First-principles data

With PET-MAD-S 1.6 (machine-learned potential), we obtain for orthorhombic Ag$_{8}$SnSe$_{6}$ (under biaxial strain of -1.5% in the (001) plane) a strain energy per atom of 1.428 meV atom⁻¹ and an average in-plane normal stress (+ tensile, − compressive) of -0.629 GPa. With PET-OMat-S (machine-learned potential), we obtain for M′-type NdTaO$_{4}$ (under biaxial strain of -2% in the (010) plane) a strain energy per atom of 10.38 meV atom⁻¹ and an average in-plane normal stress (+ tensile, − compressive) of -6.271 GPa. Calculations on In$_{2}$GaAlSe$_{6}$ [R3] (ε_[0001] = +2%, uniaxial) with CHGNet 0.3.0 (machine-learned potential) yield a strain energy per atom of 0.777 meV atom⁻¹ and a σ$_{uniaxial}$ (tensile > 0) of 0.522 GPa. With PBEsol, we obtain for Ru$_{2}$GeSi [P2$_{1}$] ([100] axis strained by +4.5%, remaining dimensions unchanged) a strain energy per atom of 21.50 meV atom⁻¹ and a σ$_{uniaxial}$ (tensile > 0) of 10.85 GPa.